Calculated properties

| compound | space group | system | functional | remark | result |
|---|---|---|---|---|---|
| Ta2Pt | I4/mcm | - | vdW-DF-cx | - | volume 17.4 Å³/atom |
| TlFe2S2 | I4/mmm, tetragonal | (100) surface, 3.6 Å thick | BEEF-vdW | - | work function 4.78 eV |
| Re2SSe3 | P-1 | sheet, 3 layers | HSE06+D3 | - | calculated smallest direct gap 1.876 eV |
| PbBiHgHf6 | P-6, hexagonal | - | GGA-PBEsol | - | volume 22.0 Å³/atom |
| CsPH | P1, triclinic | neutral vacancy on the hydrogen sublattice (3-fold site), 36-atom supercell, elemental reference states | r²SCAN | - | formation energy 0.60 eV |
| Na4KCs3Se2Te2 | I4mm, tetragonal | - | PET-OMat-S (machine-learned potential) | - | shear modulus (Hill average) 8.01 GPa; Young's modulus (Hill average) 20.41 GPa; highest zone-centre vibration of the computed cell 190.9 cm⁻¹; energy of mixing from K2Na2SeTe and Cs2Na2SeTe in the P4mm structure 4.896 meV/atom; Poisson's ratio (Hill average) 0.273; longitudinal speed of sound in a polycrystal 2.699 km/s |
| SnMgCa2BaSiO8 | P3, trigonal | - | rigid-ion Morse (force field) | - | volume 13.8 Å³/atom |
| Rb2RhF6 | P-3m1 | (11-20) surface, 5.9 Å film | WC | - | ionization energy 5.43 eV |
| Sn2PbTe3 | Immm, orthorhombic | (010) surface, 9.5 Å thick | HSE | - | surface energy 0.21 J/m2 |
| In4PAsSb2 | Amm2, orthorhombic | - | DFT-LDA | doubtful: it includes the strain energy of another functional's geometry | formation energy -0.11 eV/atom |
| Ni9ScMg2 | R-3m, rhombohedral | - | r²SCAN | - | density of states within about 0.4 eV of the Fermi level 0.865 states/eV per atom; spin polarisation near the Fermi level -42.21 %; largest spin moment on one atom 0.449 μB |
| Co2RuGeSi2 | P4mm, tetragonal | (110) surface, 6.1 Å thick | GGA-PBEsol | - | mean distance to the nearest neighbour 2.376 Å; distance between the film's outermost nuclei 4.652 Å; shortest distance between two atoms 2.259 Å |